First-principles data

Within DFT-r2SCAN, Ba1 Ir1 Te3 (Pnma) is found to have a crystal density of 7.71 g/cc, an energy relative to the most stable decomposition products of 144 meV/atom, an atomisation energy per atom of 4.11 eV atom⁻¹ and a total density of states (TDOS) at E_F of 0.59 per eV per atom. Within r2SCAN+rVV10, Bi1 La6 O12 Y1 (R-3) is found to have a B_0 of 126 GPa. Cs1 Ge1 Li10 Mg1 S16 Sb3 (P-1) was studied in r2SCAN+rVV10, where its mean atomic volume equals 23 A^3/atom. Within r2SCAN+U+rVV10, Ni4MnRe2As4TeO26 (P-1) is found to have a heat of formation of -1.5 eV atom⁻¹. C16 Sc7 W9 (R-3m) was studied in DFT-r2SCAN, where its modulus of elasticity in shear equals 207 GPa and its elastic modulus equals 501 GPa. Within r2SCANh, Ni2 P31 Si17 Zn14 (P2) is found to have a theoretical VBM–CBM gap of 0.6 eV. Within r2SCAN+rVV10, As4 Be1 Ge2 Hg1 (I-4) is found to have a magnetic moment per atom of 0.0 μB/atom. C5 Ca3 Hf5 O3 (P4/mmm) was studied in DFT-r2SCAN, where its modulus of elasticity in shear equals 139 GPa and its elastic modulus equals 332 GPa.